Calculated properties

Within a mean-field microkinetic model on r2SCAN+rVV10//rev-vdW-DF2 (worse than guessing on published processes), a Rh(111) substrate under thermal ALD cycles of Rh(MeCp)(chd) followed by H2O2 (doses: 10 Pa for 2 s then 100 Pa for 10 s, with 5 s purges, chd: 1,3-cyclohexadiene) (remark: this model missed its lab check; the model has no sink for the precursor's carbon, so any that stays limits growth; the slab's lower magnetic state isn't used) is found to have a lower limit of the ALD temperature window (scanned from 50 to 400 °C) of 275 °C.